Calculated properties

crystal	theory	remark	result
single Cu adatom on graphene under 3% of biaxial tension	r²SCAN+rVV10	this method missed its lab check on barriers	Ed (hopping, easiest direction) 0.011 eV
atomic Cu on a single HfS2 sheet (1T polytype, isolated adatom)	HSE06//r²SCAN+rVV10	the same calculation in r2SCAN+rVV10 missed its lab check on barriers; the program warned about an electronic state; may depend on the cell and k-mesh	Ed (hopping, easiest direction) 0.380 eV
single W adatom on 1 ML pseudomorphic Ag/Mo(110)	DFT (PBEsol)	not checked against measurements; the clean slab's structure differs between functionals; the added element's arrangement is assumed	Ed (hopping, easiest direction) 0.393 eV; adatom–substrate atom exchange barrier 0.767 eV
single Zn adatom on clean GaN(10-10)	r²SCAN+rVV10	this method missed its lab check on barriers	Ed (hopping, easiest direction) 0.687 eV; activation energy for adatom hopping in the second easiest direction 0.921 eV
single gold adatom on the hydrogen-terminated (111) surface of silicon (one hydrogen atom per top-layer atom)	r²SCAN+rVV10	this method missed its lab check on barriers; it has partly or wholly broken a bond of the surface	Ed (hopping, easiest direction) 0.551 eV
one F adatom on bare c-TaN(100) (distorted)	rev-vdW-DF2	the same calculation in r2SCAN+rVV10 missed its lab check on barriers; a soft, vacancy-free slab, unlike the real crystal	Ed (hopping, easiest direction) 0.891 eV; activation energy for adatom hopping in the second easiest direction 1.076 eV
isolated Mo adatom on Cu(111) with 25% Au in the top layer	r²SCAN+rVV10	not checked against measurements; the added element's arrangement is assumed	Ed (hopping, easiest direction) 0.175 eV
isolated Rh adatom on Rh(111) biaxially compressed by 1.5%	r²SCAN+rVV10	not checked against measurements; the slab's magnetism may be an artefact	Ed (hopping, easiest direction) 0.112 eV
isolated Mo adatom on Ru(0001) with 25% Au in the top layer	DFT (PBEsol)	not checked against measurements; the added element's arrangement is assumed	Ed (hopping, easiest direction) 1.829 eV; adatom–substrate atom exchange barrier 2.287 eV
single Cu adatom on the Cu/Ta(110) surface alloy with 25% Cu in the top layer	r²SCAN+rVV10	not checked against measurements; the added element's arrangement is assumed	Ed (hopping, easiest direction) 0.530 eV
a single Mo adatom on Ag(110)	r²SCAN+rVV10	this method missed its lab check on barriers; the adatom is metastable, as it's lower once it enters or rearranges the surface	Ed (hopping, easiest direction) 0.205 eV; activation energy for adatom hopping in the second easiest direction 1.068 eV; adatom–substrate atom exchange barrier 0.205 eV
isolated Mo adatom on W(110) with 25% Pt in the top layer	DFT (PBEsol)	not checked against measurements; the added element's arrangement is assumed	Ed (hopping, easiest direction) 1.239 eV; adatom–substrate atom exchange barrier 1.154 eV
single Co adatom on bare α-quartz SiO2(0001), closed by siloxane bridges	rev-vdW-DF2	the same calculation in r2SCAN+rVV10 missed its lab check on barriers; the search for paths was incomplete; a saddle lies slightly off the traced path; the saddle is unconfirmed	Ed (hopping, easiest direction) 0.073 eV
single Co adatom on the Co(0001) surface	r²SCAN+rVV10	this method missed its lab check on barriers	Ed (hopping, easiest direction) 0.067 eV
individual Ir ad-atom on Ir(111) whose topmost layer has one in four atoms replaced by Mg	r²SCAN+rVV10	not checked against measurements; the added element's arrangement is assumed	Ed (hopping, easiest direction) 1.306 eV; adatom–substrate atom exchange barrier 1.123 eV
a single Ta adatom on Ti(0001)	r²SCAN+rVV10	this method missed its lab check on barriers; the saddle is unconfirmed	Ed (hopping, easiest direction) 0.024 eV
atomic Ru on a single SnS2 sheet (1T polytype, isolated adatom)	HSE06//r²SCAN+rVV10	the same calculation in r2SCAN+rVV10 missed its lab check on barriers; functionals disagree on its spin	Ed (hopping, easiest direction) 2.244 eV
Cl monomer on Pt(111)	RPBE	the same calculation in r2SCAN+rVV10 missed its lab check on barriers	Ed (hopping, easiest direction) 0.162 eV
single C adatom on clean TiN(100)	rev-vdW-DF2	the same calculation in r2SCAN+rVV10 missed its lab check on barriers	Ed (hopping, easiest direction) 1.383 eV
a single Au adatom on Pd(111)	RPBE	the same calculation in r2SCAN+rVV10 missed its lab check on barriers; the slab's magnetism may be an artefact	Ed (hopping, easiest direction) 0.110 eV
a single Co adatom on monolayer WSe2	rev-vdW-DF2	the same calculation in r2SCAN+rVV10 missed its lab check on barriers; assumes that the spin changes freely along the path	Ed (hopping, easiest direction) 1.075 eV
isolated Mo atom on a single MoTe2 layer	HSE06//r²SCAN+rVV10	the same calculation in r2SCAN+rVV10 missed its lab check on barriers; the adatom is metastable, as it's lower once it enters or rearranges the surface; functionals disagree on its spin	Ed (hopping, easiest direction) 0.159 eV
Ru monomer on Ni(111)	r²SCAN+rVV10	this method missed its lab check on barriers	Ed (hopping, easiest direction) 0.083 eV
a single Co adatom on bare tetragonal W2N(001), of the β-Mo2N type	r²SCAN+rVV10	this method missed its lab check on barriers; the adatom is metastable, as it's lower once it enters or rearranges the surface; the slab's magnetism may be an artefact; the surface is metastable, as it has a lower form	Ed (hopping, easiest direction) 0.918 eV